formula & system & method & remark & result \\
\hline
O interstitial at SiO2/4H-SiC interfaces on the two polar faces & 0.3 Å into the 4H-SiC from interface 1, the Si face, (0001), of 4H-SiC against SiO2, bonded to 1 C + 1 Si at charge 0, bonded to 2 Si at charge -2, Fermi level at the VBM of 4H-SiC, against O2 molecules & r2SCAN & one site in one model; the defect moves or rebonds away from this site; its depth differs with its charge; not checked against measurements & formation energy (q = -2) 2.96 eV \\
indium interstitial close to the amorphous HfO2/amorphous In3GaZn2O8 interface & 5.3 Å into the amorphous HfO2 from interface 1, bonded to 6 O at charge +3, bonded to 1 Hf + 4 O at charge +1, Fermi level at the VBM of amorphous In3GaZn2O8, against tetragonal In & r2SCAN & one site in one model; includes a wider rearrangement of the stack; the defect moves or rebonds away from this site; not converged with the cell's size; its depth differs with its charge; not checked against measurements & formation energy (q = +3) -1.64 eV \\